Calculated properties

We ran r²SCAN on an O atom (bonded to 2 In, 1 Ga and 1 Zn; to 2 In and 1 Zn without the defect; 3.31 Å from the defect) at interstitial H (charge -1; as a hydroxyl; nearest metals Zn at 2.4 Å, Zn at 2.4 Å, In at 2.5 Å, Ga at 2.6 Å and In at 2.6 Å) in a-InGaZnO₄ (cooling rate 270 K/ps) (remark: not checked against measurements; a learned potential made the glass; metals trap two of the electrons, and in HSE06 such forms are almost never as stable as charge +1; without the cell's charged background, about 0.2 eV higher per unit of positive charge; with the core hole its sign may differ) and found that its initial-state O 1s binding-energy shift (relative to its element's mean in the defect-free film) is 0.27 eV and its initial-state O 1s binding-energy shift (relative to the same atom without the defect) is 0.39 eV.